Simulation summary

GaP, doped with 10^17.5 cm⁻³ C, grown at 1000 °C with anion share 0 was studied in r2SCAN, where its log10 of the hole concentration in cm⁻³ equals 17.45, its acceptor level above the valence band maximum equals 0.0392 eV, its solid solubility as log10(atoms/cm³) equals 16.95 and its μ − μ_sat equals 0.154 eV.